Within LAK on r²SCAN geometries, an O atom (bonded to 2 In and 1 Ga at 1.82 to 2.12 Å) in amorphous InGaZnO4 (cooled at 270 K/ps) (defect-free, quenched sample 6) (remark: such values missed their lab check; a learned potential made the glass) is found to have a C_Q (e²qQ/h) of ¹⁷O of 5.02 MHz.